DFT results

r2SCAN + SOC + Boltzmann transport with a constant mean free path run on Cs₅Hg₁₉ (No. 87), relaxed using the r2SCAN functional (remark: not checked against measurements) finished: transverse orbital magnetoresistance Δρ/ρ (averaged over three axes, with field times mean free path at 100 T nm) = 5.0 %, transverse orbital magnetoresistance Δρ/ρ (averaged over three axes, with field times mean free path at 1000 T nm) = 87 %, longitudinal orbital magnetoresistance Δρ/ρ (averaged over three axes, with field times mean free path at 100 T nm) = 2.0 %, longitudinal orbital magnetoresistance Δρ/ρ (averaged over three axes, with field times mean free path at 1000 T nm) = 27 %
ωB97M-V//ωB97X-D3(BJ) run on reaction V(SiH₃)Cl₃(g) + e⁻ → V(SiH₃)Cl₂(g) + Cl⁻(g) (remark: not checked against measurements; unsure, as CCSD(T) disagrees) finished: thermochemical threshold energy at 0 K = -0.25 eV
harmonic transition-state theory on r2SCAN+rVV10//rev-vdW-DF2 run on the reaction C2H2* → CHC* + H* on Si-terminated TiSi(210) (axes b < c < a) (remark: the same calculation in rev-vdW-DF2 missed its lab check on barriers) finished: log10 of the forward rate constant in s⁻¹ (200 °C) = -0.7, log10 of the forward rate constant in s⁻¹ (300 °C) = 1.8, log10 of the forward rate constant in s⁻¹ (400 °C) = 3.6, log10 of the backward rate constant in s⁻¹ (300 °C, per site at unit coverages) = 6.4, log10 of the reaction probability per collision from the gas (300 °C) = 0.0
harmonic transition-state theory on RPBE//rev-vdW-DF2 run on surface reaction CH₃CCH(ads) + O(ads) → CH₃CC(ads) + OH(ads) on Mo(321) finished: log10 of the forward rate constant in s⁻¹ (200 °C, per site at unit coverages) = -2.4, log10 of the forward rate constant in s⁻¹ (300 °C, per site at unit coverages) = 0.3, log10 of the forward rate constant in s⁻¹ (400 °C, per site at unit coverages) = 2.3, log10 of the backward rate constant in s⁻¹ (300 °C, per site at unit coverages) = 3.9
ωB97M(2)//PBE0-D3(BJ) run on gas-phase reaction InMe2(dmp) → InMe2 + dmp, dmp: 3-dimethylaminopropyl (remark: not checked against measurements) finished: bond dissociation enthalpy at 298 K = 329.0 kJ/mol
optB86b-vdW on r2SCAN geometries run on Ta (No. 229), Al diffusing by the vacancy mechanism, on the Ta sublattice, in a pair with one Ta vacancy (remark: not checked against measurements) finished: migration barrier (in all three dimensions) = 0.85 eV, top of the highest hop in which the guest moves (above the lowest guest-vacancy pair) = 0.68 eV, solute-vacancy binding energy (positive if they attract) = 0.37 eV
PBE0-D3(BJ)//ωB97X-D3(BJ) run on gas-phase ion-pair formation e⁻ + InMe2(CH2tBu) → InMe(CH2tBu)⁺ + CH3⁻ + e⁻ (remark: not checked against measurements) finished: thermochemical threshold energy at 0 K = 8.18 eV
ωB97M-V//ωB97X-D3(BJ) run on gas-phase electron-impact dissociative ionization ZnCl(NH₂) + e⁻ → NH₂⁺ + ZnCl + 2e⁻ (remark: not checked against measurements) finished: thermochemical threshold energy at 0 K = 14.62 eV
r2SCAN-D4//ωB97X-D3(BJ) run on gas-phase dissociation WOCl4(NCMe) → WOCl4 + MeCN, NCMe: acetonitrile (remark: not checked against measurements) finished: bond dissociation energy at 0 K = 0.68 eV
PBEsol ΔSCF on r2SCAN+rVV10 geometries run on H-covered Si(100)-p(2×1) with all dimers doubly occupied (one H per dimer Si), surface Si atom (bonded to H and 2 Si, and to S of the adsorbate; 0.1 Å above the adsorbate-free surface's top heavy atom; one of 2 alike) beside adsorbed atomic S, adsorbed at a surface density of 0.85 × 10¹⁴ per cm² (remark: its lab check passed, but had no case like this; a bond of the surface opens) finished: core-level Si 2p3/2 binding energy (from the vacuum level of the adsorbate-free surface, calibrated to one measured line) = 104.75 eV, core-level Si 2p3/2 binding-energy shift (relative to the substrate's own line) = 0.76 eV
DD-r2SCAN run on alpha-quartz SiO2 (P3221), Ge on Si's site, net spin 0 μB at charge 0 and 1 μB at charge -1 (remark: the same atoms are lower as another defect; from an extrapolated curve; such values missed their lab check) finished: relaxation energy (charge -1, from the geometry of charge 0) = 3.02 eV
PBEsol (partly with r2SCAN force constants) + T-matrix and Boltzmann transport run on monoclinic Ga₂O₃, Sb(Ga) center, Ga_oct site, charge state +2, n_def = 1 × 10²⁰ cm⁻³, scattering by free carriers not included, isotropic average (remark: the same calculation in r2SCAN missed its lab check on dopants that give free carriers; the defect's scattering is probably a little low; probably a little high, from the phonon mesh) finished: reduction of the lattice thermal conductivity at 300 K = 8.7 %, added thermal resistivity at 300 K = 5.6 m K/kW
PBEsol ΔSCF on r2SCAN+rVV10 geometries run on bare α-Al2O3(0001), Ga atom (in C4H10Ga; bonded to 2 C, and to 2 O of the surface) of reacted GaEt3 (split into C4H10Ga (on Al and O) and C2H5 (on Al)), coverage 0.73 per nm² (remark: its lab check passed, but had no case like this; its calibration, in a metal, may not carry over; other products may be lower) finished: core-level Ga 2p3/2 binding energy (from the vacuum level of the adsorbate-free surface, calibrated to one measured line) = 1122.86 eV
ωB97M-V//ωB97X-D3(BJ) run on gas-phase dissociative electron attachment e⁻ + Rh(CO)(CNMe) → Rh(CO)⁻ + CNMe, CNMe: methyl isocyanide (remark: not checked against measurements; unsure, as CCSD(T) disagrees) finished: thermochemical threshold energy at 0 K = 0.81 eV
r2SCAN+rVV10 run on bare (100) facet of MgO, etch step HBr(g) → Br (on 1 Mg) + H (on 1 O) (HBr splitting its H-Br bond, starting over Mg and O), surface area of 1.41 nm² per cell (remark: not checked against measurements) finished: reaction energy (from the separated reactants to the product) = -1.51 eV
r2SCAN+rVV10 on rescaled PBEsol geometries run on WSi₂, (3 2 3̄) face, C11b structure, unreconstructed, vicinal to (110) (remark: not checked against measurements) finished: surface energy = 2.91 J/m²